Computed values

crystal & space group & case & functional & remark & result \\
\hline
CCo2La2Sn & No. 71 & - & r2SCAN & The state that began with all its spins parallel has moments of quite other sizes, and lies 21 meV per spin above this order in r2SCAN, which is far less than in the model. So its spins don't follow the model, and none of these values can be relied on & asymptotic Curie temperature -4.8 K \\
InIr2U2 & No. 127 & - & r2SCAN & - & iridium electric field gradient (V_zz) -28.3 ×10²¹ V/m²; EFG asymmetry parameter η at the Ir site 0.80; unsigned quadrupole coupling constant (QCC) of Ir 558 MHz; highest Ir NQR frequency 307 MHz \\
BrInSb2Se4 & No. 12 & - & revTPSS & - & E_form -0.5 eV per atom \\
Cu2O2SSeY2 & No. 99 & - & GW (G0W0@r2SCAN) & - & calculated minimum direct band gap 2.67 eV; calculated E_gap with SO coupling 2.64 eV; calculated smallest direct gap including spin–orbit coupling (SOC) 2.64 eV \\
GeMnO4 & No. 65 & - & r2SCAN+U & - & width of the largest phonon bandgap 32 1/cm \\
NaW2O5(AsO4) & P212121 & As vacancy & r2SCAN with HSE06 band edges & further charges may be stable & number of unpaired electrons per defect of charge -2 1 \\
nickel monoaluminide (110) on lithium aluminate (100) (γ-LiAlO2 type) & - & - & r2SCAN+rVV10 & this method failed a lab check: a work of adhesion's change between two substrates & interfacial cleavage energy 0.75 J/m^2; min(W_sep, 2γ_metal) 0.75 J/m^2 \\
AuBa6Zn5 & No. 65 & Au-197 Mossbauer data & r2SCAN & - & Mössbauer quadrupole splitting of gold -0.57 mm/s; gold electric field gradient (V_zz) -5.38 ×10²¹ V/m²; EFG asymmetry parameter η at the Au site 0.18 \\
BeCrS7Sm3 & No. 173 & - & r2SCAN & - & mean-field ordering temperature excluding 4f moments 179 K; Curie-Weiss temperature Θ_CW (4f moments not included) -153 K \\
Ca5F2N4Ta & No. 38 & - & r2SCAN & - & V/N 16 A^3/atom \\
Au4BaZn2 & No. 139 & Au-197 Mossbauer data & r2SCAN & - & Mössbauer quadrupole splitting of gold 1.71 mm/s; gold electric field gradient (V_zz) 15.6 ×10²¹ V/m²; EFG asymmetry parameter η at the Au site 0.43 \\
HP2-S2Si & - & substitutional Mn on the Si site, 4e (0.2, 0.13, 0.66) & r2SCAN with HSE06 band edges & further charges may be stable & E(1+/0) - E_VBM 0.62 eV; E_CBM - E(1+/0) 3.24 eV \\